| Formula | Space group | Case | Theory | Remark | Defect formation enthalpy ΔH$_f$ [eV] |
|---|---|---|---|---|---|
| Al2SeS | - | neutral Se vacancy in a sheet, 36-atom cell, from the pure elements | revPBE+D3(BJ) | doubtful: it includes the strain energy of another functional's geometry | 2.88 |
| InAlN2 | P3m1 | neutral N interstitial, under +1.5% of biaxial strain in the (0001) plane (on the ordered crystal's own axes), 36-atom cell, from the pure elements | SevenNet-0 (machine-learned potential) | - | 1.42 |
| Pb$_2$ScNbO$_6$ (PSN) | #38 | neutral vacancy on the lead sublattice, 30-atom cell, from the pure elements | SevenNet-l3i5+D3(BJ) (machine-learned potential) | - | 4.08 |
| N$_3$TaTiW | #156 | neutral vacancy on the titanium sublattice, 24-atom cell, from the pure elements | DFT (r2SCAN) | - | 3.00 |